DFT-r2SCAN run on AlAs4Ga5Sb2 (P1, triclinic), lead-on-gallium substitution (Pb_Ga) (site 3 of 5), 1 in 10 finished: calculated energy gap between occupied and unoccupied states = 0.000 eV
B3LYP run on CdH2O2 (P-3m1, trigonal), phosphorus-on-oxygen substitution (P_O), under -1.6% of biaxial strain in the (0001) plane (on the ordered crystal's own axes), 1 in 12 finished: calculated energy gap between occupied and unoccupied states = 1.226 eV, total magnetic moment per cell = 1 Bohr magnetons, highest spin moment of any atom = 0.338 Bohr magnetons
DFT-PBE run on As3Ga5Sb2 (Cm, monoclinic), tellurium-on-arsenic substitution (Te_As) (site 1 of 3), 1 in 9 finished: calculated energy gap between occupied and unoccupied states = 0.000 eV
PBEsol+D3 run on As2Ga2In3P3 (Cm, monoclinic) finished: calculated energy gap between occupied and unoccupied states = 0.000 eV
DFT (LDA) run on Al5As4GaSb2 (P1, triclinic), germanium-on-aluminum substitution (Ge_Al) (site 3 of 5), 1 in 10 finished: calculated energy gap between occupied and unoccupied states = 0.000 eV
PBE0 run on Ge3Si5Sn4 (Cm, monoclinic), neutral vacant germanium site (Va_Ge) (next to 3 Si and 1 Sn), 36-atom cell (remark: doubtful: the step to a band edge, which was taken from another method's bands, may not hold here) finished: calculated energy gap between occupied and unoccupied states = 0.000 eV
WC run on D019 Ti3Ga (P63/mmc) finished: calculated energy gap between occupied and unoccupied states = 0.000 eV
PBE+D3(BJ) run on In2Ga2SSe3 (P3m1), Pb substituting for In (site 1 of 2), 25% Pb finished: calculated energy gap between occupied and unoccupied states = 0.000 eV
DFT (LDA) run on HfSe4Zr (I-4m2, tetragonal), neutral vacant hafnium site (Va_Hf), 30-atom cell finished: calculated energy gap between occupied and unoccupied states = 0.000 eV
PBE+D3(BJ) run on In4Te2SeS (P3m1), As substituting for Se, 1 in 4 (remark: doubtful: the moment doesn't fit the electron count, so bands are partly filled on this k-mesh) finished: calculated energy gap between occupied and unoccupied states = 0.000 eV
DFT-PBE run on AlCr2O6V (R3, rhombohedral), silicon-on-aluminum substitution (Si_Al), 1 in 4 (remark: not the ground state) finished: calculated energy gap between occupied and unoccupied states = 0.000 eV
PBE0+D3(BJ)-ATM run on LaSc2RuO6 (R3), P substituting for O (3-fold site), 1 in 24 finished: calculated energy gap between occupied and unoccupied states = 2.270 eV, total magnetic moment per cell = 5 Bohr magnetons, highest spin moment of any atom = 0.745 Bohr magnetons
DFT-PBEsol run on AlGa4InSb6 (P3m1, trigonal), mercury-on-gallium substitution (Hg_Ga) (site 2 of 4), 1 in 12 finished: calculated energy gap between occupied and unoccupied states = 0.000 eV
DFT (LDA) run on Bi2SeTe (P3m1, trigonal), chlorine-on-tellurium substitution (Cl_Te) (site 3 of 3), 1 in 9 finished: calculated energy gap between occupied and unoccupied states = 0.000 eV
HSE03 run on As3Ga2In (P3m1, trigonal), neutral gallium-on-arsenic antisite (Ga_As) (site 3 of 6), 36-atom cell (remark: doubtful: the moment doesn't fit the electron count, so bands are partly filled on this k-mesh) finished: calculated energy gap between occupied and unoccupied states = 0.000 eV, total magnetic moment per cell = 1 Bohr magnetons, highest spin moment of any atom = 0.136 Bohr magnetons
TPSS run on Ge7Si (P3m1, trigonal), neutral vacant germanium site (Va_Ge) (site 4 of 7), 32-atom cell finished: calculated energy gap between occupied and unoccupied states = 0.000 eV
PBE0 run on Ge2Si (P3m1), neutral Ge vacancy (site 7 of 8), 48-atom cell (remark: doubtful: the moment doesn't fit the electron count, so bands are partly filled on this k-mesh) finished: calculated energy gap between occupied and unoccupied states = 0.000 eV, total magnetic moment per cell = 1 Bohr magnetons, highest spin moment of any atom = 0.181 Bohr magnetons
PBE+D3 run on AsMg3Sb (Pm, monoclinic), indium-on-magnesium substitution (In_Mg) (10-fold site), 1 in 18 finished: calculated energy gap between occupied and unoccupied states = 0.000 eV
rev-vdW-DF2 run on W3MoSe4Te4 (Pm), neutral Te vacancy (site 1 of 4), 24-atom cell finished: calculated energy gap between occupied and unoccupied states = 0.000 eV
DFT-PBEsol run on GeSb2Se2SnTe3 (Cm, monoclinic), lead-on-antimony substitution (Pb_Sb) (next to 2 Se and 4 Te), 12.5% Pb finished: calculated energy gap between occupied and unoccupied states = 0.000 eV
MS2 run on cubic antiperovskite AsBa3N, tellurium-on-arsenic substitution (Te_As), 25% Te finished: calculated energy gap between occupied and unoccupied states = 0.000 eV
DFT-PBE run on AsGaInP (P3m1, trigonal), neutral vacant arsenic site (Va_As) (site 3 of 3), 36-atom cell finished: calculated energy gap between occupied and unoccupied states = 0.000 eV
DFT-PBE run on CdHgSTe (P-4m2, tetragonal), gallium-on-cadmium substitution (Ga_Cd), 25% Ga finished: calculated energy gap between occupied and unoccupied states = 0.000 eV
DFT-HSE06 run on Ga3PSb2 (P3m1, trigonal), neutral phosphorus-on-gallium antisite (P_Ga) (site 1 of 6), 36-atom cell (remark: doubtful: the step to a band edge, which was taken from another method's bands, may not hold here) finished: calculated energy gap between occupied and unoccupied states = 0.000 eV